GGA-PBEsol run on (011) Ga₃Zr₂ surface [No. 43] finished: surface energy σ = 1.94 J m-2
r²SCAN run on CuAu2SbO4 [P1], (112) surface finished: surface energy σ = 0.27 J m-2
r²SCAN+U run on (100) Ca₃Ni₄VS₈O₃₂ surface [No. 12] (remark: may be polar) finished: surface energy σ = 0.59 J m-2
r²SCAN run on (001) Nb₇BaO₉ surface [No. 123] finished: surface energy σ = 1.10 J m-2